DFT results

| Compound | System | Method | Closest Cl-Si separation at the solute atom [Å] | Closest Cl-W separation at the solute atom [Å] | Chlorine solute atomic volume from Voronoi analysis [Å3] |
|---|---|---|---|---|---|
| W-site Cl at the symmetric tilt grain boundary with (112) boundary plane and [11̄0] tilt axis in C11b WSi₂ | site of lowest segregation energy, one solute atom per 0.82 nm² | r2SCAN meta-GGA | 2.42 | 2.56 | 17.2 |